Ti2V2SiGe3 in Fmm2; PET-OMat-S (machine-learned potential); polycrystalline shear modulus in the Voigt-Reuss-Hill approximation: 58.83 GPa; Young's modulus (Voigt–Reuss–Hill average): 153.9 GPa; highest Gamma-point phonon wavenumber of the calculated cell: 368.9 cm-1; mixing energy relative to TiVGe₂ and TiVSi₂ in the Pmm2 structure: 9.098 meV/atom; ν_H: 0.308; polycrystalline longitudinal sound velocity: 5.897 km/s